Within DFT-PBEsol, InLa$_{2}$Ru$_{6}$Si$_{3}$ (Pmm2) (-3% [001] uniaxial strain) is found to have a volume of 17.2 Å³/atom. InGaO3 (R3c) (-0.8% biaxial strain in the (0001) plane) was studied in PET-MAD-S 1.6 (machine-learned potential), where its energy relative to the unstrained cell equals 1.885 meV/atom and its mean in-plane stress, positive in tension equals -3.452 GPa. W3N8 (Cmmm) (+0.5% biaxial strain in the (100) plane) was studied in rev-vdW-DF2, where its volume equals 12.1 Å³/atom. cinnabar-type HgO was studied in PBE+D3(BJ), where its lattice constant a equals 3.638 Å, its lattice constant c equals 8.803 Å, its density equals 10.69 g/cm³ and its mean distance to the nearest neighbour equals 2.069 Å. In the lab, HgO (P3121) shows a = 3.577, c = 8.681 Å (trigonal) and a density of 11.14 g/cm³ (trigonal). N$_{6}$Nb$_{4}$VZr (P3m1) (under 8 GPa pressure) was studied in DFT-PBE, where its density of states within about 0.4 eV of the Fermi level equals 0.515 states/eV per atom. Within optB88-vdW, ordered Sc$_{0.5}$In$_{0.5}$N (R$\bar{3}$m) is found to have a mean electron mass of 0.73 m_e. Within optB88-vdW, CGeSiSn (P3m1) (-2% (0001) biaxial strain) is found to have a density of states within about 0.2 eV of the Fermi level of 0.051 states/eV per atom, an energy relative to the unstrained cell of 11.28 meV/atom and a mean in-plane stress, positive in tension of -4.852 GPa. Within DFT-PBE, GeNi$_{3}$PtSi$_{3}$ (Pm) (+1.5% (001) biaxial strain) is found to have a volume of 13.6 Å³/atom. Within r²SCAN+rVV10, Pb4SSe3 (Pmm2) is found to have a volume of 28.2 Å³/atom. Within DFT-PBE, BInSb$_{2}$ (R3m) is found to have a density of states within about 0.2 eV of the Fermi level of 0.213 states/eV per atom, a mean Fermi velocity of 4.591 10⁵ m/s, a shear modulus (Hill average) of 21.31 GPa, a Young's modulus (Hill average) of 55.93 GPa, an elastic constant C11 of 66.89 GPa and an elastic constant C12 of 33.24 GPa. AlO$_{3}$Sc (R3c) was studied in MACE-MPA-0+D3(BJ) (machine-learned potential) (remark: without LO-TO splitting), where its top optical phonon equals 718 cm-1. O$_{5}$TaV (Cm) was studied in AM05, where its hole mass (harmonic mean over directions) equals 2.212 m_e.